Computed values

Crystal; Theory; Remark; Gibbs adsorption energy within the harmonic approximation at 200 °C and 10 Pa [eV]; Gibbs adsorption energy within the harmonic approximation at 300 °C and 10 Pa [eV]; Gibbs adsorption energy within the harmonic approximation at 400 °C and 10 Pa [eV]
N2* on Mo(111); RPBE//rev-vdW-DF2; the same calculation in rev-vdW-DF2 missed its lab check on binding energies; 0.73; 0.98; 1.22